Relaxed structures from a DFT study of interstitial B at the Si core of the Frank partial of vacancy type in SiC (P63mc)

They can include metastable forms and reference structures, such as a clean host or a free molecule. Learned potentials proposed many of the starting structures, and made any amorphous part.

The defect in the perfect supercell (BC384Si384, charge +2, net moment 1 μB), relaxed in r2SCAN:
769
Lattice="15.992 -20.1532 0 15.992 20.1532 0 0 0 12.3107" pbc="T T T"
C 17.758 -15.729 0.01
Si 15.979 -15.096 0.024
C 10.658 -13.226 0.008
C 15.987 -13.22 0.011
C 21.317 -13.234 -0.001
Si 14.208 -12.587 0.011
Si 19.546 -12.589 0.007
C 8.883 -10.701 0.004
C 14.213 -10.698 0.007
C 19.544 -10.701 0.004
Si 10.659 -10.076 0.005
Si 15.989 -10.072 0.007
Si 21.322 -10.075 0.003
C 10.661 -8.189 0.003
C 15.991 -8.188 0.004
C 21.321 -8.189 0.003
Si 7.109 -7.562 0.002
Si 12.438 -7.557 0.004
Si 17.768 -7.555 0.004
Si 23.098 -7.557 0.002
C 7.11 -5.665 0.001
C 12.439 -5.663 0.003
C 17.768 -5.662 0.003
C 23.098 -5.663 0.002
Si 5.336 -5.049 0.002
Si 10.664 -5.041 0.002
Si 15.992 -5.037 0.003
Si 21.32 -5.038 0.003
Si 26.648 -5.041 0.002
C 5.337 -3.156 0
C 10.663 -3.151 0.001
C 21.321 -3.15 0.003
C 26.65 -3.15 0.003
C 15.992 -3.15 0.002
Si 3.569 -2.547 0.015
Si 8.89 -2.523 0
Si 14.216 -2.519 0.002
Si 19.543 -2.519 0.003
Si 24.869 -2.52 0.004
C 3.573 -0.643 0.032
C 8.886 -0.627 -0.001
C 14.214 -0.624 0.001
C 19.544 -0.624 0.003
C 24.872 -0.625 0.005
C 30.193 -0.619 0.01
Si 5.358 -0.01 0.007
Si 10.666 -0.002 0
Si 15.992 0 0.002
Si 21.319 0 0.004
Si 26.641 0 0.009
C 15.99 1.889 0.002
C 21.32 1.888 0.004
C 26.645 1.888 0.012
Si 12.439 2.52 0
Si 17.767 2.52 0.003
Si 23.094 2.52 0.007
Si 28.41 2.526 0.025
C 12.435 4.414 0
C 17.767 4.415 0.003
C 23.097 4.414 0.007
C 28.426 4.416 0.014
Si 5.327 5.034 0.004
Si 10.661 5.039 0
Si 15.99 5.038 0.002
Si 21.318 5.038 0.005
Si 26.643 5.042 0.011
C 10.659 6.926 0
C 15.99 6.928 0.001
C 21.32 6.927 0.004
Si 8.885 7.558 0.001
Si 14.214 7.558 0.001
Si 19.543 7.557 0.002
Si 24.871 7.559 0.006
C 8.883 9.451 0.001
C 14.214 9.454 0
C 19.544 9.454 0.001
Si 10.66 10.075 0.001
Si 15.991 10.075 0
Si 21.321 10.074 0.002
C 10.66 11.965 0.001
C 15.992 11.969 -0.001
C 21.322 11.966 0.001
Si 12.435 12.594 0.001
Si 17.768 12.594 0
C 12.436 14.491 0.001
Si 14.205 17.636 0.002
C 15.962 -18.245 0.055
Si 17.733 -17.601 0.07
Si 31.94 0.022 0.072
C 13.322 -13.222 1.549
C 18.654 -13.223 1.545
Si 11.543 -12.591 1.547
C 11.548 -10.7 1.544
C 16.879 -10.698 1.546
C 22.209 -10.703 1.54
Si 7.994 -10.078 1.542
Si 13.323 -10.073 1.545
Si 18.656 -10.072 1.544
C 7.996 -8.189 1.541
C 13.326 -8.188 1.543
C 18.656 -8.188 1.542
C 23.986 -8.189 1.54
Si 9.773 -7.559 1.542
Si 15.103 -7.555 1.543
Si 20.433 -7.556 1.542
Si 25.763 -7.559 1.54
C 9.774 -5.664 1.541
C 15.103 -5.662 1.542
C 20.433 -5.663 1.542
C 25.763 -5.663 1.54
Si 8 -5.043 1.54
Si 13.328 -5.038 1.541
Si 18.656 -5.037 1.542
Si 23.984 -5.04 1.541
C 2.665 -3.151 1.541
C 7.999 -3.153 1.539
C 13.327 -3.15 1.54
C 23.986 -3.151 1.542
C 18.656 -3.15 1.542
C 29.319 -3.147 1.538
Si 6.228 -2.527 1.542
Si 11.553 -2.52 1.54
Si 16.88 -2.518 1.541
Si 22.207 -2.519 1.542
Si 27.534 -2.521 1.542
C 6.224 -0.629 1.542
C 11.55 -0.625 1.538
C 16.879 -0.624 1.541
C 22.208 -0.625 1.543
C 27.534 -0.624 1.546
Si 8.005 -0.003 1.539
Si 13.328 0 1.539
Si 18.655 0 1.542
Si 23.98 -0.001 1.545
C 7.986 1.886 1.532
C 13.325 1.888 1.539
C 18.655 1.889 1.542
C 23.984 1.888 1.547
Si 4.439 2.523 1.543
Si 9.772 2.52 1.535
Si 15.103 2.52 1.54
Si 20.431 2.52 1.543
C 4.436 4.412 1.541
C 9.768 4.413 1.537
C 15.101 4.415 1.54
C 20.432 4.414 1.543
C 25.762 4.415 1.549
Si 7.996 5.038 1.538
Si 13.326 5.038 1.539
Si 18.654 5.038 1.542
Si 23.982 5.039 1.546
C 7.993 6.924 1.538
C 13.325 6.927 1.539
C 18.655 6.928 1.541
C 23.985 6.927 1.544
Si 6.219 7.557 1.54
Si 11.55 7.558 1.539
Si 16.879 7.557 1.54
Si 22.207 7.557 1.543
C 11.549 9.453 1.539
C 16.879 9.454 1.539
C 22.21 9.453 1.541
Si 7.995 10.076 1.54
Si 13.326 10.076 1.539
Si 18.656 10.074 1.54
C 13.327 11.968 1.539
C 18.656 11.967 1.538
Si 15.103 12.597 1.536
Si 20.435 12.592 1.54
C 15.106 14.502 1.531
C 20.434 14.49 1.539
Si 13.323 15.113 1.538
Si 18.659 15.106 1.542
Si 16.884 17.635 1.543
Si 15.073 -17.613 1.589
C 15.094 -15.728 1.56
Si 13.314 -15.104 1.556
Si 18.658 -15.103 1.552
Si 16.878 -12.587 1.55
C 0.889 -0.62 1.551
Si 2.663 0.002 1.559
Si 29.298 0.004 1.557
C 2.659 1.887 1.55
C 29.304 1.892 1.562
Si 25.754 2.521 1.551
C 15.987 -18.262 3.103
Si 17.762 -17.627 3.091
C 17.764 -15.737 3.084
Si 15.987 -15.104 3.095
C 10.658 -13.226 3.086
C 15.989 -13.223 3.089
C 21.32 -13.227 3.079
Si 14.21 -12.59 3.087
Si 19.547 -12.589 3.083
C 8.883 -10.701 3.082
C 14.213 -10.7 3.084
C 19.544 -10.699 3.082
Si 10.659 -10.076 3.083
Si 15.989 -10.073 3.085
Si 21.322 -10.075 3.08
C 10.661 -8.189 3.081
C 15.991 -8.188 3.082
C 21.322 -8.189 3.08
Si 7.108 -7.56 3.08
Si 12.438 -7.557 3.082
Si 17.768 -7.555 3.081
Si 23.098 -7.557 3.08
C 7.108 -5.664 3.079
C 12.439 -5.663 3.08
C 17.768 -5.662 3.081
C 23.098 -5.663 3.08
Si 5.334 -5.045 3.078
Si 10.664 -5.04 3.08
Si 15.992 -5.037 3.081
Si 21.32 -5.039 3.08
Si 26.649 -5.041 3.079
C 5.332 -3.152 3.077
C 10.663 -3.151 3.078
C 21.321 -3.15 3.081
C 26.652 -3.151 3.08
C 15.992 -3.15 3.08
Si 3.56 -2.525 3.08
Si 8.89 -2.522 3.078
Si 14.216 -2.519 3.079
Si 19.543 -2.519 3.081
Si 24.871 -2.52 3.081
C 3.556 -0.626 3.081
C 8.886 -0.626 3.076
C 14.214 -0.624 3.078
C 19.544 -0.624 3.081
C 24.872 -0.625 3.083
C 30.204 -0.623 3.084
Si 5.337 -0.002 3.078
Si 10.665 -0.001 3.077
Si 15.992 0 3.079
Si 21.318 0 3.082
Si 26.642 -0.001 3.086
Si 31.975 0.003 3.091
C 5.33 1.886 3.071
C 10.658 1.888 3.074
C 15.99 1.889 3.079
C 21.321 1.888 3.083
C 26.646 1.888 3.091
Si 7.111 2.52 3.075
Si 12.438 2.52 3.077
Si 17.767 2.52 3.08
Si 23.095 2.52 3.086
Si 28.414 2.524 3.098
C 7.105 4.413 3.077
C 12.436 4.414 3.078
C 17.767 4.415 3.08
C 23.097 4.414 3.085
C 28.425 4.416 3.094
Si 5.334 5.042 3.079
Si 10.662 5.038 3.077
Si 15.99 5.038 3.079
Si 21.319 5.038 3.083
Si 26.645 5.042 3.089
C 10.659 6.926 3.077
C 15.99 6.928 3.079
C 21.321 6.927 3.081
Si 8.885 7.558 3.078
Si 14.214 7.557 3.078
Si 19.543 7.557 3.08
Si 24.872 7.559 3.084
C 8.883 9.452 3.078
C 14.213 9.453 3.078
C 19.544 9.453 3.079
Si 10.66 10.075 3.078
Si 15.99 10.075 3.077
Si 21.321 10.074 3.08
C 10.66 11.965 3.078
C 15.99 11.968 3.075
C 21.322 11.964 3.079
Si 12.436 12.594 3.078
Si 17.768 12.592 3.078
C 12.437 14.491 3.076
C 17.768 14.491 3.077
Si 15.991 15.11 3.075
C 15.991 17.004 3.072
Si 14.211 17.631 3.079
Si 15.093 -17.628 4.634
C 15.101 -15.739 4.634
Si 13.32 -15.11 4.63
Si 18.662 -15.106 4.616
C 13.325 -13.227 4.627
C 18.656 -13.224 4.621
Si 11.545 -12.593 4.624
Si 16.879 -12.59 4.626
C 11.549 -10.701 4.622
C 16.879 -10.701 4.624
C 22.21 -10.701 4.619
Si 7.995 -10.079 4.62
Si 13.324 -10.075 4.623
Si 18.656 -10.072 4.621
C 7.996 -8.189 4.619
C 13.326 -8.189 4.621
C 18.656 -8.187 4.62
C 23.987 -8.189 4.618
Si 9.773 -7.559 4.62
Si 15.103 -7.555 4.621
Si 20.433 -7.556 4.619
Si 25.763 -7.559 4.617
C 9.774 -5.664 4.618
C 15.103 -5.662 4.62
C 20.433 -5.663 4.619
C 25.764 -5.663 4.617
Si 7.999 -5.042 4.617
Si 13.328 -5.038 4.619
Si 18.656 -5.038 4.619
Si 23.985 -5.04 4.619
C 2.666 -3.151 4.615
C 7.998 -3.152 4.616
C 13.327 -3.15 4.618
C 18.656 -3.15 4.619
C 23.986 -3.151 4.619
C 29.316 -3.152 4.615
Si 6.226 -2.524 4.614
Si 11.553 -2.52 4.617
Si 16.88 -2.518 4.619
Si 22.207 -2.519 4.62
Si 27.535 -2.522 4.618
C 0.891 -0.629 4.612
C 6.22 -0.627 4.614
C 11.55 -0.625 4.616
C 16.879 -0.624 4.618
C 22.208 -0.624 4.621
C 27.538 -0.625 4.622
Si 2.669 -0.003 4.618
Si 8.002 -0.002 4.614
Si 13.329 0 4.617
Si 18.655 0 4.619
Si 23.981 -0.001 4.622
Si 29.307 -0.002 4.621
C 2.67 1.886 4.611
C 7.997 1.887 4.611
C 13.324 1.889 4.616
C 18.655 1.889 4.62
C 23.987 1.888 4.626
C 29.317 1.887 4.634
Si 4.449 2.523 4.609
Si 9.777 2.52 4.614
Si 15.102 2.52 4.618
Si 20.43 2.52 4.621
Si 25.759 2.521 4.63
C 4.441 4.414 4.616
C 9.772 4.414 4.616
C 15.101 4.415 4.618
C 20.432 4.414 4.621
C 25.763 4.414 4.628
Si 8 5.04 4.615
Si 13.325 5.038 4.617
Si 18.654 5.038 4.619
Si 23.982 5.039 4.624
C 7.995 6.926 4.617
C 13.324 6.927 4.617
C 18.655 6.928 4.619
C 23.986 6.926 4.622
Si 6.221 7.561 4.617
Si 11.549 7.557 4.617
Si 16.878 7.557 4.618
Si 22.208 7.557 4.62
C 11.548 9.452 4.617
C 16.878 9.454 4.617
C 22.21 9.452 4.619
Si 7.996 10.077 4.618
Si 13.325 10.074 4.617
Si 18.656 10.073 4.617
C 13.325 11.965 4.616
C 18.657 11.964 4.616
Si 15.101 12.591 4.614
Si 20.434 12.591 4.617
C 15.101 14.489 4.612
C 20.434 14.489 4.616
Si 13.323 15.109 4.615
Si 18.66 15.107 4.615
Si 16.882 17.625 4.609
Si 17.778 -17.624 6.129
Si 3.561 -2.524 6.149
C 5.34 1.885 6.143
Si 7.119 2.521 6.148
Si 5.338 5.045 6.149
Si 15.99 15.101 6.148
C 15.989 16.993 6.144
Si 15.985 20.141 6.13
C 16.005 -18.275 6.173
C 17.771 -15.736 6.157
Si 15.994 -15.112 6.166
C 10.661 -13.228 6.163
C 15.99 -13.231 6.168
C 21.322 -13.225 6.156
Si 14.211 -12.593 6.164
Si 19.549 -12.585 6.155
C 8.884 -10.702 6.159
C 14.214 -10.702 6.162
C 19.545 -10.697 6.159
Si 10.66 -10.078 6.16
Si 15.989 -10.073 6.161
Si 21.323 -10.074 6.158
C 10.661 -8.19 6.159
C 15.991 -8.188 6.16
C 21.322 -8.188 6.158
Si 7.108 -7.561 6.157
Si 12.438 -7.557 6.159
Si 17.768 -7.555 6.159
Si 23.099 -7.557 6.157
C 7.109 -5.664 6.156
C 12.439 -5.663 6.158
C 17.768 -5.662 6.158
C 23.099 -5.663 6.157
Si 5.334 -5.045 6.154
Si 10.664 -5.04 6.157
Si 15.992 -5.038 6.158
Si 21.321 -5.039 6.158
Si 26.649 -5.043 6.156
C 5.333 -3.152 6.153
C 10.663 -3.151 6.155
C 21.321 -3.15 6.158
C 26.651 -3.152 6.157
C 15.992 -3.15 6.157
Si 8.891 -2.522 6.154
Si 14.216 -2.519 6.157
Si 19.543 -2.519 6.158
Si 24.87 -2.521 6.158
C 3.553 -0.623 6.16
C 8.888 -0.626 6.152
C 14.214 -0.624 6.156
C 19.544 -0.624 6.158
C 24.873 -0.625 6.16
C 30.205 -0.629 6.159
Si 5.338 -0.004 6.15
Si 10.667 -0.001 6.154
Si 15.992 0 6.157
Si 21.319 0 6.159
Si 26.643 -0.002 6.159
C 10.659 1.888 6.154
C 15.99 1.889 6.157
C 21.32 1.888 6.16
C 26.659 1.887 6.171
Si 12.439 2.52 6.156
Si 17.767 2.52 6.158
Si 23.094 2.52 6.163
Si 28.431 2.521 6.17
C 7.108 4.413 6.154
C 12.436 4.414 6.156
C 17.766 4.415 6.158
C 23.097 4.414 6.162
C 28.432 4.411 6.171
Si 10.662 5.038 6.155
Si 15.99 5.038 6.157
Si 21.318 5.038 6.16
Si 26.648 5.039 6.166
C 10.659 6.926 6.156
C 15.99 6.928 6.156
C 21.321 6.927 6.159
Si 8.885 7.558 6.156
Si 14.213 7.557 6.156
Si 19.543 7.557 6.158
Si 24.873 7.557 6.161
C 8.882 9.451 6.157
C 14.213 9.453 6.156
C 19.544 9.453 6.157
Si 10.66 10.075 6.156
Si 15.99 10.074 6.156
Si 21.322 10.073 6.157
C 10.66 11.964 6.156
C 15.99 11.966 6.155
C 21.323 11.964 6.156
Si 12.435 12.592 6.155
Si 17.768 12.589 6.154
C 12.436 14.489 6.154
C 17.768 14.488 6.153
Si 14.21 17.623 6.152
Si 15.115 -17.647 7.694
C 15.115 -15.764 7.721
Si 13.321 -15.119 7.71
Si 18.671 -15.085 7.675
C 13.33 -13.234 7.704
C 18.658 -13.216 7.696
Si 11.547 -12.597 7.701
Si 16.878 -12.587 7.7
C 11.55 -10.704 7.699
C 16.879 -10.7 7.701
C 22.209 -10.703 7.698
Si 7.995 -10.079 7.697
Si 13.325 -10.075 7.699
Si 18.656 -10.073 7.698
C 7.996 -8.19 7.696
C 13.326 -8.189 7.698
C 18.656 -8.188 7.698
C 23.986 -8.189 7.696
Si 9.774 -7.559 7.697
Si 15.103 -7.555 7.698
Si 20.433 -7.556 7.697
Si 25.763 -7.559 7.695
C 9.775 -5.665 7.696
C 15.103 -5.663 7.697
C 20.433 -5.663 7.697
C 25.763 -5.663 7.695
Si 8.001 -5.044 7.694
Si 13.328 -5.038 7.697
Si 18.656 -5.038 7.697
Si 23.985 -5.04 7.696
C 2.669 -3.158 7.687
C 8.001 -3.154 7.693
C 13.327 -3.15 7.696
C 18.656 -3.15 7.697
C 23.986 -3.151 7.697
C 29.314 -3.155 7.691
Si 6.231 -2.528 7.687
Si 11.553 -2.52 7.694
Si 16.879 -2.518 7.696
Si 22.207 -2.519 7.697
Si 27.531 -2.525 7.695
C 0.892 -0.651 7.659
C 6.23 -0.63 7.684
C 11.55 -0.625 7.694
C 16.879 -0.624 7.696
C 22.209 -0.624 7.698
C 27.533 -0.627 7.698
Si 2.666 -0.001 7.697
Si 8.009 -0.003 7.689
Si 13.328 0 7.695
Si 18.655 0 7.697
Si 23.982 -0.001 7.699
Si 29.294 -0.009 7.684
C 2.689 1.893 7.658
C 7.993 1.886 7.692
C 13.325 1.888 7.695
C 18.655 1.889 7.697
C 23.987 1.888 7.701
C 29.341 1.878 7.725
Si 4.47 2.528 7.668
Si 9.777 2.52 7.694
Si 15.103 2.52 7.696
Si 20.43 2.52 7.699
Si 25.759 2.521 7.704
C 4.443 4.416 7.69
C 9.77 4.413 7.695
C 15.101 4.415 7.696
C 20.432 4.414 7.699
C 25.763 4.413 7.704
Si 7.998 5.039 7.693
Si 13.326 5.038 7.695
Si 18.654 5.038 7.697
Si 23.982 5.038 7.701
C 7.993 6.925 7.696
C 13.325 6.927 7.695
C 18.655 6.927 7.697
C 23.986 6.926 7.7
Si 6.22 7.559 7.696
Si 11.549 7.557 7.695
Si 16.878 7.557 7.695
Si 22.208 7.557 7.698
C 11.548 9.453 7.695
C 16.879 9.454 7.695
C 22.21 9.452 7.697
Si 7.995 10.076 7.696
Si 13.325 10.074 7.695
Si 18.656 10.073 7.695
C 13.325 11.966 7.695
C 18.656 11.966 7.695
Si 15.102 12.592 7.694
Si 20.435 12.589 7.694
C 15.103 14.495 7.693
C 20.436 14.487 7.693
Si 13.32 15.105 7.692
Si 18.662 15.1 7.688
Si 16.886 17.603 7.667
Si 17.842 -17.528 9.111
Si 15.916 20.036 9.115
C 17.771 -15.704 9.231
Si 15.979 -15.098 9.249
C 10.66 -13.228 9.241
C 15.99 -13.225 9.243
C 21.318 -13.232 9.238
Si 14.209 -12.589 9.242
Si 19.547 -12.588 9.238
C 8.884 -10.702 9.237
C 14.214 -10.701 9.239
C 19.544 -10.7 9.238
Si 10.66 -10.077 9.237
Si 15.99 -10.072 9.239
Si 21.323 -10.075 9.236
C 10.661 -8.19 9.236
C 15.991 -8.188 9.237
C 21.321 -8.189 9.236
Si 7.11 -7.563 9.235
Si 12.438 -7.557 9.236
Si 17.768 -7.555 9.236
Si 23.098 -7.557 9.235
C 7.111 -5.667 9.234
C 12.439 -5.663 9.235
C 17.768 -5.662 9.236
C 23.098 -5.663 9.235
Si 5.339 -5.052 9.23
Si 10.664 -5.041 9.234
Si 15.992 -5.037 9.236
Si 21.32 -5.039 9.236
Si 26.648 -5.042 9.235
C 5.342 -3.161 9.229
C 10.663 -3.152 9.233
C 21.321 -3.15 9.236
C 26.651 -3.151 9.236
C 15.992 -3.15 9.235
Si 3.577 -2.55 9.214
Si 8.891 -2.523 9.232
Si 14.216 -2.519 9.235
Si 19.543 -2.519 9.236
Si 24.869 -2.52 9.236
C 3.588 -0.651 9.211
C 8.886 -0.627 9.231
C 14.214 -0.624 9.234
C 19.544 -0.624 9.236
C 24.873 -0.625 9.238
C 30.169 -0.642 9.238
Si 5.366 -0.013 9.219
Si 10.666 -0.002 9.232
Si 15.992 0 9.235
Si 21.319 0 9.237
Si 26.643 -0.001 9.239
C 5.319 1.877 9.222
C 10.659 1.887 9.233
C 15.99 1.889 9.235
C 21.32 1.888 9.238
C 26.654 1.887 9.243
Si 7.115 2.52 9.231
Si 12.439 2.52 9.234
Si 17.767 2.52 9.236
Si 23.094 2.52 9.239
C 7.101 4.411 9.234
C 12.435 4.414 9.234
C 17.767 4.415 9.236
C 23.097 4.414 9.239
C 28.428 4.412 9.247
Si 5.33 5.038 9.23
Si 10.661 5.039 9.233
Si 15.99 5.038 9.235
Si 21.318 5.038 9.238
Si 26.645 5.04 9.243
C 10.659 6.926 9.234
C 15.99 6.928 9.234
C 21.321 6.927 9.237
Si 8.885 7.558 9.234
Si 14.214 7.557 9.234
Si 19.543 7.557 9.235
Si 24.872 7.558 9.238
C 8.883 9.451 9.235
C 14.214 9.454 9.234
C 19.544 9.453 9.235
Si 10.66 10.075 9.234
Si 15.991 10.074 9.233
Si 21.322 10.074 9.235
C 10.66 11.965 9.234
C 15.991 11.968 9.233
C 21.322 11.965 9.235
Si 12.435 12.593 9.233
Si 17.768 12.591 9.233
C 12.436 14.491 9.234
C 17.769 14.495 9.232
Si 15.992 15.106 9.232
C 15.993 17.023 9.226
Si 14.192 17.607 9.232
C 16.053 -18.313 9.342
Si 28.421 2.524 9.25
B 1.212 1.034 10.214
Si 15.056 -17.601 10.844
C 15.099 -15.729 10.79
Si 13.311 -15.104 10.786
Si 18.656 -15.098 10.789
C 13.323 -13.224 10.782
C 18.654 -13.225 10.778
Si 11.543 -12.591 10.78
Si 16.876 -12.587 10.783
C 11.548 -10.7 10.777
C 16.879 -10.7 10.778
C 22.209 -10.703 10.775
Si 7.995 -10.079 10.775
Si 13.324 -10.073 10.778
Si 18.656 -10.072 10.777
C 7.996 -8.19 10.774
C 13.326 -8.188 10.776
C 18.656 -8.188 10.775
C 23.986 -8.189 10.774
Si 9.774 -7.559 10.774
Si 15.103 -7.555 10.776
Si 20.433 -7.556 10.775
Si 25.763 -7.559 10.773
C 9.775 -5.664 10.774
C 15.103 -5.662 10.775
C 20.433 -5.663 10.774
C 25.763 -5.663 10.774
Si 8.001 -5.045 10.773
Si 13.328 -5.038 10.774
Si 18.656 -5.037 10.775
Si 23.984 -5.04 10.774
C 8 -3.154 10.771
C 13.327 -3.15 10.773
C 18.656 -3.15 10.774
C 23.986 -3.151 10.775
C 29.314 -3.151 10.776
C 2.67 -3.13 10.766
Si 6.229 -2.53 10.77
Si 11.553 -2.52 10.773
Si 16.88 -2.518 10.774
Si 22.207 -2.519 10.775
Si 27.53 -2.522 10.776
C 6.223 -0.63 10.77
C 11.55 -0.625 10.772
C 16.879 -0.624 10.774
C 22.208 -0.624 10.776
C 27.536 -0.624 10.779
C 0.888 -0.495 10.774
Si 2.81 -0.117 10.775
Si 8.007 -0.005 10.771
Si 13.329 -0.001 10.773
Si 18.655 0 10.774
Si 23.981 0 10.777
Si 29.296 0.003 10.791
C 2.545 1.84 10.772
C 7.99 1.884 10.769
C 13.325 1.888 10.772
C 18.655 1.889 10.775
C 23.985 1.888 10.778
C 29.307 1.888 10.792
Si 4.447 2.505 10.752
Si 9.775 2.519 10.771
Si 15.103 2.52 10.773
Si 20.431 2.52 10.776
Si 25.756 2.521 10.782
C 4.419 4.388 10.77
C 9.768 4.413 10.772
C 15.101 4.415 10.773
C 20.432 4.414 10.776
C 25.762 4.414 10.781
Si 7.996 5.039 10.772
Si 13.326 5.038 10.773
Si 18.654 5.038 10.775
Si 23.982 5.039 10.779
C 7.993 6.925 10.773
C 13.325 6.927 10.773
C 18.655 6.928 10.774
C 23.986 6.926 10.777
Si 6.22 7.558 10.774
Si 11.55 7.558 10.773
Si 16.879 7.557 10.773
Si 22.208 7.557 10.775
C 11.549 9.453 10.773
C 16.879 9.454 10.772
C 22.21 9.452 10.774
Si 7.995 10.076 10.774
Si 13.326 10.075 10.773
Si 18.656 10.074 10.773
C 13.326 11.968 10.772
C 18.656 11.968 10.772
Si 15.102 12.594 10.772
Si 20.434 12.592 10.773
C 15.103 14.498 10.77
C 20.434 14.494 10.771
Si 13.32 15.107 10.774
Si 18.658 15.106 10.77
Si 16.892 17.622 10.751
C 5.3 1.877 12.298
C 10.658 1.887 12.309
Si 7.104 2.52 12.303
C 7.099 4.41 12.308
C 17.769 14.498 12.308
Si 15.995 15.119 12.303
C 16 17.041 12.293
